Computed values

Formula  Symmetry  Method  Formation energy per atom [eV atom⁻¹]  lab value
monoclinic Cr2TiO6  No. 4  r²SCAN+U  -2.44  -
cubic CrAgAl2  No. 225  DFT (r2SCAN)  -0.01  -
Y3O5  C2  DFT (r2SCAN)  -3.54  -
monoclinic IrAsP  No. 14  DFT (r2SCAN)  -0.72  -
orthorhombic Cu5NiAl6Se10S2  No. 25  DFT (r2SCAN)  -0.75  -
tetragonal Ti2TaFe4Ru2Ge3  No. 139  DFT (r2SCAN)  -0.36  -
rhombohedral S6O18  No. 148  r²SCAN+D4  -1.13  SO3 (β, P21/c): formation enthalpy -454.5 kJ/mol (298 K)
monoclinic Rb8Cu3Pd9S16  No. 8  r²SCAN+rVV10  -0.80  -
orthorhombic bilayer calcium ruthenate  No. 36  DFT (r2SCAN)  -2.26  -
orthorhombic NaLaAu2As2  No. 58  DFT (r2SCAN)  -0.87  -
AgMoPO4F2  P-1  r²SCAN+rVV10  -1.97  -
tetragonal InTiWN2  No. 99  DFT (r2SCAN)  -0.91  -